- tetragonal BZO in I4/mcm, Ca dopant on a Zr site, 1 out of 8: r²SCAN net spin magnetic moment per cell 1.996 μB, largest on-site spin moment 0.214 μB
- tetragonal HfRhNi2 in P4/mmm, Ag dopant on a Rh site, 1 out of 8: r²SCAN (remark: doubtful: two programs disagree under PBEsol) net spin magnetic moment per cell 3.432 μB
- rhombohedral Na2ScAgF6 in R3, neutral native F interstitial, periodic cell with 30 atoms: r²SCAN (remark: doubtful) net spin magnetic moment per cell 1 μB
- rhombohedral KLa2TaO6 in R3, Ba dopant on a K site, 1 out of 4: DFT-LDA (remark: doubtful: the moment doesn't fit the electron count, so bands are partly filled on this k-mesh) net spin magnetic moment per cell 0.707 μB, largest on-site spin moment 0.233 μB
- monoclinic silicon dioxide in C2/m, H dopant on an O site (site 4 of 8), 1 out of 24: GGA-PBEsol net spin magnetic moment per cell 1 μB, largest on-site spin moment 0.093 μB
- Li2TeI6, neutral Li-on-Te antisite defect in a sheet, periodic cell with 63 atoms: mBEEF net spin magnetic moment per cell 3 μB, largest on-site spin moment 0.288 μB
- rhombohedral Cd5HgSbSe5 in R3, dopants close together: GGA-PBEsol (remark: doubtful) net spin magnetic moment per cell 0.116 μB, largest on-site spin moment 0.026 μB
- tetragonal ScPdNi2 in P4/mmm, Cu dopant on a Pd site, 1 out of 8: GGA-PBEsol (remark: doubtful) net spin magnetic moment per cell 2.674 μB
- monoclinic K4AuCuAs2 in C2/m, Sr dopant on a K site, 1 out of 16: GGA-PBEsol (remark: doubtful) net spin magnetic moment per cell 0.242 μB, largest on-site spin moment 0.015 μB
- monoclinic Mg2CdZn3O6 in Pm, neutral vacancy on the Mg sublattice (site 1 of 2), periodic cell with 24 atoms: DFT-LDA net spin magnetic moment per cell 0.000 μB, largest on-site spin moment 0.000 μB
- Hg3S2F2 in I213, O substituting for F, 6.25% O: r²SCAN net spin magnetic moment per cell 1 μB, largest on-site spin moment 0.560 μB
- Cs2NaAlF6 in Fm-3m, neutral Al vacancy, 40-atom cell: PBEsol+SOC net spin magnetic moment per cell 2.93 μB, largest on-site spin moment 0.320 μB, largest single-atom μ_orb (magnitude) 0.024 μB